Calculated properties

Task: estimate the r2SCAN result for tetragonal MnFe2Rh (I4/mmm, tetragonal) (remark: doubtful: it relaxed to a cell whose proportions differ from the given one's by over 8%).
Answer: calculated energy gap 0.00 eV